Task: estimate the HSE06 hybrid DFT result for Zr on Hf's site next to a vacancy of Hf in HfO2 (space group Pca21) (remark: Zr_Hf–v_Hf(0) has rearranged away from the named sites; the host may rearrange around Zr_Hf–v_Hf(0); Zr_Hf–v_Hf can rearrange into a lower defect; shallow levels aren't counted).
Answer: highest stable q 0 e

Task: estimate the HSE06 hybrid DFT result for B at the C position neighboring a C interstitial in 4H-silicon carbide (remark: B_C–C_i(+3) has rearranged away from the named sites; shallow levels aren't counted).
Answer: highest stable q 3 e